First-principles data

crystal	space group	system	functional	remark	result
Bi4Se4ICl3	No. 6	-	r2SCAN	-	computed band gap 1.78 eV
Mg2Pt4Pd2B(101) surface	No. 139	9.3 Å thick film	v2-sregTM	doubtful	density of electronic states g(E) within roughly 0.2 eV on either side of the Fermi level 0.554 states/eV per atom
CrMnCoSi	No. 216	-	r2SCAN	doubtful: the run may have ended in a false, metastable or unconverged electronic or spin state	density of electronic states g(E) within roughly 0.4 eV on either side of the Fermi level 0.565 states/eV per atom; spin polarization near the Fermi level -0.23 %; maximum site-projected spin moment 3.458 μB
Ga2NAs(11-20) surface	No. 160	3.6 Å thick film	r2SCAN+rVV10	-	computed lowest direct band-gap energy E_dir 2.550 eV